Simulation summary

Within HISS, O interstitial in amorphous InGaZnO4 (cooling rate 3 K/ps) (at a site where it rests at charge 0 as a peroxide ion, with O bonded to Zn at 1.97 Å, Ga at 2.11 Å, In at 2.29 Å, and O bonded to Zn at 2.08 Å, Zn at 2.14 Å, Fermi level at the conduction band minimum, against ½O2) (remark: a learned potential made the glass; not checked against measurements, and a related check on crystals missed; one site in one model) is found to have a defect formation energy, q = -2 of -1.89 eV. A Zn atom (bonded to 2 C, and to 2 Al of the surface) of intact adsorbed ZnMe2 on bare NiAl(110) (coverage 1.08 per nm²) was studied in PBEsol ΔSCF on r²SCAN+rVV10 geometries (remark: its lab check passed, but had no case like this; its calibration, in a metal, may not carry over; at best metastable, as a reacted form is lower), where its Zn 2p3/2 BE (vs. E_F, one-point calibration to experiment) equals 1021.23 eV. Within r²SCAN-D4/SMD//B3LYP-D4 with 12 explicit outer waters, the aqueous half-reaction [MoF3(OH)2(H2O)]⁻ + H⁺ + e⁻ ⇌ [MoF3(OH)(H2O)2]⁻ (remark: the method's mean absolute error on like measurements is 0.30 V) is found to have a standard reduction potential vs. SHE of -0.05 V. Within PBE0-D3(BJ)//ωB97X-D3(BJ), the gas-phase reaction Al(CH3)3 + Si(NH2)4 → Al(CH3)2(NH2) + Si(CH3)(NH2)3 (second reactant: a molecular model of an amino group; surface modeled: silicon nitride) (remark: not checked against measurements) is found to have a ΔH_rxn at 298 K of -29.5 kJ mol⁻¹. The etch step (*Ge)SiF3 + HF(g) → *GeH + SiF4(g) (HF breaking the last Si-Ge back bond; once the site has reacted with 2 F2; Ge in place of two of the site's Si neighbours) on silicon (100)-(2×1) with a single fluorine on each dimer atom (1.18 nm² cell) was studied in r²SCAN+rVV10 (remark: other bonds change too; the saddle covers only a later part of the step), where its ΔE_ZPE for the forward barrier, taken from the beginning of the path equals -0.11 eV and its ΔZPE of the transition state relative to the separated reactants equals -0.03 eV. Within PBEsol on HSE06 geometries, Al on Ti's site in rutile TiO2 [P42/mnm] (charge 0, spin 1/2, about C1 symmetry, nucleus: O with 2 Ti at 1.92 to 1.94 Å and 1 Al at 1.94 Å, 2.7 Å from the atom with the most spin) is found to have a ¹⁷O Fermi contact term of -3.02 MHz, an anisotropic ¹⁷O hyperfine coupling constant b (A∥ = a + 2b) of -5.40 MHz and a spin density integrated over the atom's Voronoi cell of 0.034 electrons. Within r²SCAN with HSE06 band edges + a polaron self-interaction correction, Mg on Zr's site in HfZrO4 [P-1] (an ordered alloy, in the growth that favours it most, with chemical potentials relative to the elements of -4.85 eV for Mg and -9.04 eV for Zr) (remark: not checked against measurements) is found to have an E_form at the VBM (q = -1) of 4.40 eV. the gas-phase reaction AsH2(NHMe) → AsH + MeNH2 was studied in CCSD(T)//PBE0-D3(BJ) (remark: not checked against measurements; the products need a change of spin), where its one-step activation enthalpy at 298 K equals 186.5 kJ mol⁻¹. Within RPBE//rev-vdW-DF2, the orthorhombic platinum monosilicide(1 0 0) surface [Pnma, #62] (outer planes as cut: Si/Si/Pt/Pt at depths of 0.0/0.8/1.8/1.9 Å, axes: 5.7 × 3.6 × 6.0 Å) (remark: not checked against measurements) is found to have a work function of 4.93 eV. In the lab, PtSi (Pnma) shows a work function of 5.4 eV (300 K). Within ωB97M-V/C-PCM//B3LYP-D4, the oxidative attack of HO2⁻ on the Si–Si bond of the Si(SiH3)2(OH)–SiH3 cluster model of Si in water (1 further explicit water, etchant at 1 mol/L, multistep oxidation) (remark: this method missed its lab check; with so few waters the separated reactants lie too high, so the etchant seems too reactive) is found to have a G_rel of the reactant complex (RC) at 25 °C, with the infinitely separated reactants set to zero of -25.2 kJ mol⁻¹, a Gibbs free energy of the first transition state (Si-O bond formation) relative to the separated reactants at 25 °C of -3.7 kJ mol⁻¹, a relative Gibbs energy of the intermediate adduct (25 °C, separated reactants taken as zero) of -24.1 kJ mol⁻¹ and a ΔG_PC relative to isolated reactants (T = 25 °C) of -550.8 kJ mol⁻¹. The reaction CH3* + H* → CH4(g) (recombinative desorption) at two neighbouring top atoms (Ga-CH3 and Ga-H) on biaxially strained (−3.0%) GaN(0001) with H termination outside the reaction site (H on three top atoms in four, 0.99 nm² cell) was studied in HSE06-D3(BJ)//r²SCAN+rVV10 (remark: not checked against measurements), where its reaction energy with products at infinite separation equals 2.27 eV, its pre-desorption reaction energy (to adsorbed products) equals 2.20 eV and its energy required to desorb the gaseous product equals 0.07 eV. Within LAK on r²SCAN geometries, an In atom (bonded to 6 O at 2.05 to 2.39 Å) in amorphous In-Ga-Zn oxide (In:Ga:Zn = 1:2:1) (defect-free, quenched sample 3) (remark: such values missed their lab check, which had only other elements; a learned potential made the glass) is found to have a ¹¹⁵In NQCC (C_Q) of -289 MHz.